crystal; symmetry; case; functional; remark; result
(2×2)-O/Ru(0001) (0.25 ML, hcp hollow); -; "surface O atom (bonded to Ru, and to C of the adsorbate; 0.9 Å above the adsorbate-free surface's top heavy atom) beside intact adsorbed thiophene, coverage 0.99 per nm²"; PBEsol ΔSCF on r2SCAN+rVV10 geometries; "its lab check passed, but had no case like this; partly dissociated, with a bond stretched by over 18%; a bond of the surface opens"; binding energy Eb of the oxygen 1s level with respect to the Fermi energy after calibration to one experimental line 530.43 eV
MgCl2(s); R-3m; etch reaction MgCl2(s) + 2 C2H6(g) → Mg(C2H5)2(g) + 2 HCl(g); HSE06-D3(BJ)//r2SCAN+rVV10; only r2SCAN+rVV10 has a lab check's verdict; ΔE_rxn per atom removed (overall reaction) 7.66 eV
CoAl; Pm-3m, No. 221; randomly distributed Co vacancies, 11.8 per 100 lattice sites, or 24% of the Co sites, atoms at rest, averaged over directions; PBEsol + Kubo-Greenwood; not checked against measurements; "ρ_res 107 μΩ-cm; residual electrical resistivity normalized by defect concentration 9.1 μΩ cm per % of sites"
amorphous InGaZnO4 with 6.9 OH per nm²; -; Mo atom (bonded to 6 F, and to O of the surface) of intact adsorbed MoF6, coverage 0.86 per nm²; PBEsol ΔSCF on r2SCAN+rVV10 geometries; "its lab check passed, but had no case like this; one small patch, and a learned potential made the glass; the surface is metastable, as it has a lower form; its calibration, in a metal, may not carry over; at best metastable, as a reacted form is lower; a bond of the surface opens; less sure, as electrons probably drifted into a level that the hole pulls down; functionals disagree widely; less sure for a transition metal in a compound"; Mo 3d5/2 XPS peak position on a binding-energy scale zeroed at the adsorbate-free surface's vacuum level and calibrated with one measured line 238.20 eV
AlF3 (amorphous); -; ligand transfer F* + SiCl2(CH3)2 → Cl* + SiFCl(CH3)2, which hands Cl to a top Al atom (originally bonded to 5 F), 1.39 nm² cell; transition-state theory on HSE06-D3(BJ)//r2SCAN+rVV10; "r2SCAN+rVV10 missed its lab check on barriers; a higher saddle may lie on the way; one site of one small amorphous model; the barrier may be largely the molecule's release from another site"; "log10 of the rate in s⁻¹ at which a free site reacts over the barrier with the gas at 1 Torr, 250 °C -3.7; log10 of the rate in s⁻¹ at which a free site reacts over the barrier with the gas at 1 Torr, 350 °C -3.1; log10 of the rate constant (s⁻¹) from the adsorbed state at 150 °C -5.0; log10 of the rate constant (s⁻¹) from the adsorbed state at 250 °C -1.8; log10 of the rate constant (s⁻¹) from the adsorbed state at 350 °C 0.4"
low quartz (SiO2); -; As(Si)–F(O), charge -2, atom: As with 2 O at 1.83 Å and 1 Si at 2.50 Å, part of the defect; r²SCAN; -; QTAIM atomic charge of As in the ground state 0.93 e
the reaction MoH2* → MoH* + H* on Si-terminated hexagonal MoSi2(10-11); -; -; harmonic transition-state theory on optB88-vdW//rev-vdW-DF2; "the same calculation in rev-vdW-DF2 missed its lab check on barriers; the surface itself rearranges; an adsorbed atom has sunk below the surface; the barrier may be far too high, as the path may not begin at the reactant's lowest pose"; "200 °C forward rate constant, log10(k/s⁻¹) 9.4; 300 °C forward rate constant, log10(k/s⁻¹) 10.1; 400 °C forward rate constant, log10(k/s⁻¹) 10.6"
TaN; Fm-3m, No. 225; random distribution of O on the N sublattice, 2.9 per 100 lattice sites, or 6% of the N sites; PBEsol; the perfect host distorts too; Fermi-level DOS per atom 0.34 states/(eV atom)
Si(100)-(2×1), with one NH2 and one H on each dimer, and every NH2 on the same side of the row; -; "band of the rock of CH3 bonded to Si (the 3rd highest in wavenumber of 3 such; 2 modes per cell) at the reacting site after the step N-H* + SiMe3(NMe2) → N-SiMe3* + HNMe2, 1.2 nm² cell"; r2SCAN+rVV10; the product may have lower forms; "harmonic band position averaged over modes with intensities as weights 667 cm-1; ω_harm (D in place of H) 533 cm-1"
gaseous BH3(NMe3); -; name: trihydrido(trimethylamine)boron; binary-encounter-Bethe (BEB) theory on Hartree-Fock orbitals with an ωB97M-V threshold; not checked against measurements; "total electron ionization cross section at 12 eV 0.554 Å²; total electron ionization cross section at 15 eV 1.68 Å²; total electron ionization cross section at 20 eV 4.51 Å²; total electron ionization cross section at 30 eV 9.00 Å²; total electron ionization cross section at 50 eV 12.7 Å²; total electron ionization cross section at 70 eV 13.5 Å²"
Ga2O3 in the amorphous state; -; Ga atom (bonded to 4 O at 1.81 to 1.87 Å) (the lower in coupling of 2 such), defect-free, quenched sample 1; HSE06 on r2SCAN geometries; "such values missed their lab check; a learned potential made the glass"; quadrupole interaction constant C_Q of the ⁷¹Ga nucleus -17.8 MHz
H interstitial near the Ge(001) interface with GeO2; -; 1.7 Å into the amorphous GeO2 from interface 1, bonded to 1 O at charge +1, bonded to 1 H at charge -1; HSE06; "one site in one model; the H stays a proton, with its electrons on the stack's own atoms"; "net spin polarization N↑ − N↓ in charge state 0 1 Bohr magnetons; closest-neighbor bond length of the H atom, to O, charge state 0 1.004 angstrom; atomic charge of H in the intrinsic atomic orbital basis, charge state 0 0.40 e; Hirshfeld spin population of the most spin-polarized atom, Ge, charge state 0 0.22 Bohr magnetons"